With DD-PBE0 on HSE06 geometries, we obtain for a boron dopant on a carbon site complexed with a beryllium dopant on a silicon site in 4H-carborundum (4H polytype, charge 0, spin 1/2, on the hexagonal site of Si and the quasi-cubic site of C, about Cs symmetry, nucleus: Si with 3 C at 1.87 to 1.90 Å and 1 B at 1.93 Å, 1.93 Å from the atom with the most spin) (remark: this charge is never the stable one; probably depends on the cell's size) a spin density integrated over the atom's Voronoi cell of 0.001 electrons.
With r2SCAN on HSE06 geometries, we obtain for a carbon dopant on an oxygen site complexed with a fluorine dopant on an oxygen site in polar orthorhombic hafnium(IV) oxide (space group Pca2₁) (charge +2, spin 1/2, on the O site with 3 Hf at a mean 2.10 Å and the O site with 3 Hf at a mean 2.10 Å, about C1 symmetry, nucleus: F with 3 Hf at 2.15 to 2.43 Å, part of the defect, 2.76 Å from the atom with the most spin) (remark: the electron may be partly the host's own) a spin density integrated over the atom's Voronoi cell of 0.018 electrons.
With DD-PBE0 on HSE06 geometries, we obtain for S on Si's site in diamond cubic Si (space group Fd-3m) (charge +1, spin 1/2, about Td symmetry, nucleus: Si with 4 Si at 2.35 to 2.37 Å, 3.77 Å from the atom with the most spin, mean of 12 alike) a spin density integrated over the atom's Voronoi cell of 0.009 electrons.